Simulation summary

## In2Cu [P-3m1]
DFT (LDA) results
density of states within about 0.2 eV of the Fermi level: 0.358 states/eV per atom

## TiP-type ZrAs [P63/mmc], +3.6% biaxial strain in the (0001) plane
DFT-PBEsol results
density of states within about 0.2 eV of the Fermi level: 0.355 states/eV per atom
energy relative to the unstrained cell: 27.74 meV/atom
mean in-plane stress, positive in tension: 6.017 GPa

## A15 Mo3Ge
DFT-PBEsol results
density of states within about 0.2 eV of the Fermi level: 0.519 states/eV per atom

## beta-MoB2
DFT-PBEsol results
density of states within about 0.2 eV of the Fermi level: 0.309 states/eV per atom
Drude plasma energy (mean over directions): 6.267 eV
Drude plasma energy (in the basal plane): 5.563 eV
Drude plasma energy (along c): 7.479 eV
resistivity times mean free path, ρλ (mean over directions): 8.597 10⁻¹⁶ Ω m²
resistivity times mean free path, ρλ (in the basal plane): 10.11 10⁻¹⁶ Ω m²

## NaZn2 [Fd-3m]
WC results
density of states within about 0.2 eV of the Fermi level: 0.310 states/eV per atom

## beta-LiAg [Pm-3m], -1% biaxial strain in the (110) plane
DFT (LDA) results
density of states within about 0.2 eV of the Fermi level: 0.293 states/eV per atom
mean Fermi velocity: 10.18 10⁵ m/s
Drude plasma energy (mean over directions): 7.986 eV
resistivity times mean free path, ρλ (mean over directions): 8.752 10⁻¹⁶ Ω m²
energy relative to the unstrained cell: 1.018 meV/atom
mean in-plane stress, positive in tension: -1.077 GPa

## CsCl-type AgCd
AM05 results
density of states within about 0.2 eV of the Fermi level: 0.246 states/eV per atom
mean Fermi velocity: 14.80 10⁵ m/s

## rock-salt ScSb
DFT-PBEsol results
density of states within about 0.2 eV of the Fermi level: 0.185 states/eV per atom
mean Fermi velocity: 6.807 10⁵ m/s
Drude plasma energy (mean over directions): 3.065 eV
resistivity times mean free path, ρλ (mean over directions): 36.70 10⁻¹⁶ Ω m²